Computed values

PBEsol+DMFT run on D022 niobium trialuminide finished: largest lasting moment of a d shell in the paramagnet = 0.048 μB, largest instantaneous moment of a d shell = 1.700 μB, mass enhancement of the quasiparticles = 1.084
r2SCAN run on BaSr₅Si₂O₁₀ (Fmm2, No. 42), -3.6% biaxial strain in the (001) plane finished: static dielectric constant = 16.3